First-principles data

Formula, Symmetry, Case, Theory, Result
Ti3MoAl8 intermetallic, Amm2, "C_i (q = 0) center, 36-atom cell, from the pure elements", DFT (PBEsol), formation enthalpy 0.24 eV
zirconium titanium niobium nitride (Zr2Ti2NbN5), C2/m, "(100) surface plane, 8.9 Å film", DFT (r2SCAN), electron work function 3.63 eV